Calculated properties

Q: What does MACE-MPA-0 (machine-learned potential) give for the (100) facet of Ni2HfSi2 (space group I4/mmm, No. 139) (3.7 Å film)?
A: The surface energy per unit area is 2.05 J m-2.

Task: estimate the PBEsol result for the (11-20) facet of HfTiCN (space group R3m, No. 160) (9.5 Å film) (remark: doubtful: it includes the strain energy of another functional's geometry).
Answer: surface energy per unit area 3.45 J m-2

Q: What does PBEsol give for the (001) facet of barium monosilicide (space group Cmcm, No. 63) (22.5 Å film)?
A: The surface energy per unit area is 0.59 J m-2.

Q: What does PBEsol give for the (10-11) surface of PbSb2O6-type SrSb2O6 (space group P-31m) (3.5 Å film)?
A: The surface energy per unit area is 0.90 J m-2.

Q: What does PET-MAD-S 1.6 (machine-learned potential) give for the (010) facet of InCd (space group Cmmm, No. 65) (4.7 Å film)?
A: The surface energy per unit area is 0.52 J m-2.

Task: estimate the r2SCAN result for the (100) surface of Ti4CN (space group Cmmm) (3.5 Å film) (remark: doubtful: it includes the strain energy of another functional's geometry).
Answer: surface energy per unit area 2.72 J m-2

Task: estimate the PET-OMAD-S (machine-learned potential) result for the (11-20) facet of zinc tin nitride (space group P-6m2, No. 187) (7.4 Å film).
Answer: surface energy per unit area 1.05 J m-2

Q: What does PET-OMat-S (machine-learned potential) give for the (010) facet of BiTl2SbSe4 (space group C2/m, No. 12) (8.4 Å film)?
A: The surface energy per unit area is 0.19 J m-2.

Task: estimate the PET-OMat-S (machine-learned potential) result for the (110) facet of Fe2KS3 (space group Cmcm, No. 63) (13.3 Å film).
Answer: surface energy per unit area 0.10 J m-2

Task: estimate the vdW-DF-cx result for the (010) facet of Sn8AuPd (space group C222, No. 21) (5.8 Å film) (remark: doubtful: it includes the strain energy of another functional's geometry).
Answer: surface energy per unit area 0.58 J m-2

Task: estimate the SevenNet-0 (machine-learned potential) result for the (11-20) facet of magnesium phosphide (space group P-3m1, No. 164) (10.3 Å film).
Answer: surface energy per unit area 0.81 J m-2

Task: estimate the PBEsol result for the (110) facet of tetragonal barium peroxide (16.0 Å film).
Answer: surface energy per unit area 0.44 J m-2